| formula | space group | case | method | remark | result |
|---|---|---|---|---|---|
| the aqueous cleavage of the Si-Si bond of Si(SiH3)2(OH)-SiH3 (a cluster model of silicon) by HF | - | 6 further explicit waters, etchant at 1 mol/L, associative path | ωB97M-V/SMD//B3LYP-D4 | this method missed its lab check | electronic energy ΔE of the prereaction complex referenced to the free reactants -35.4 kJ/mol; relative electronic energy of TS1 (Si–F bond forming, separated reactants = 0) -13.9 kJ/mol; electronic energy of INT1 (adduct) relative to the isolated reactants -19.7 kJ/mol; electronic energy of the second transition state (Si–Si bond breaking) with respect to the isolated reactants 23.3 kJ/mol; electronic energy of the bond-cleaved second intermediate (new substituent at the center) measured from the reactants at infinite separation 19.4 kJ/mol; E_elec(TS3, H transfer) − ΣE_elec(isolated reactants) 31.5 kJ/mol |
| monoclinic HfO2 | P21/c | W on Hf's site, charge 0, spin 1, about C1 symmetry, nucleus: Hf with 7 O at 2.04 to 2.25 Å, 3.41 Å from the atom with the most spin, mean of 2 alike | PBEsol on HSE06 geometries | - | local spin population from Voronoi analysis 0.011 electrons |